When C17H14ClIO2S (P-1) is calculated with r2SCAN+rVV10, the d_NN(C–H) is 1.08 Å, the d_NN(C–O) is 1.37 Å, the smallest carbon–carbon separation d_min is 1.38 Å, the d_NN(O–S) is 1.50 Å, the d_NN(C–Cl) is 1.73 Å and the d_NN(C–I) is 2.10 Å. When MoTaZn2O6 (P21/m) is calculated with r2SCAN+U, the E_above_hull is 84 meV atom⁻¹, the ρ_calc is 7.65 g/cm3 and the formation enthalpy with spin-orbit coupling is -2.233 eV/atom. When C9H10NO12Tb (P-1) is calculated with r2SCAN+rVV10, the 45 component of the elastic stiffness tensor in Voigt notation is 3.4 GPa, the 46 component of the elastic stiffness tensor in Voigt notation is 1.0 GPa and the 56 component of the elastic stiffness tensor in Voigt notation is 6.9 GPa. When Y3Co4B4N3 (I4/mmm) is calculated with r²SCAN, the 4d-projected electron count per Y site in the occupied bands is 1.7, the band center ε_4d − E_F of occupied Y states is -3.79 eV, the 3d-projected electron count per Co site in the occupied bands is 7.9, the band center ε_3d − E_F of occupied Co states is -1.82 eV, the 2p-projected electron count per B site in the occupied bands is 2.3 and the band center ε_2p − E_F of occupied B states is -4.32 eV. We ran r²SCAN on Al4Ga3Sr2Ge (P-4m2) and found that its E_form is -0.39 eV/atom. We ran r²SCAN on PtBe5 (F-43m) and found that its E_above_hull is 0.0 meV atom⁻¹, its crystal binding energy relative to isolated atoms is 4.60 eV/atom, its ρ_calc is 7.53 g/cm3 and its formation enthalpy with spin-orbit coupling is -0.483 eV/atom. When Sn2AuPd3Sb6 (R-3) is calculated with r²SCAN, the 15 component of the elastic stiffness tensor in Voigt notation is 3.3 GPa. We ran r2SCAN+rVV10 on CuP4S3Br (P-1) and found that its m_dh* is 2.6 mₑ, its N_V (300 K) is 1.1e+20 cm^-3 and its E(VB) − E(VB−1) is 0.03 eV.